First-principles data

According to LDA, TaSiC2 in Pm (biaxial ε∥ = -1%, (001) plane) has a distance from Si to its farthest first-shell neighbor of 1.950 Å and a (001) out-of-plane strain of 0.809 %.
At the PBE level, AlWNb in Imm2 (at p = 16 GPa) shows a V/N of 15 Å³ per atom.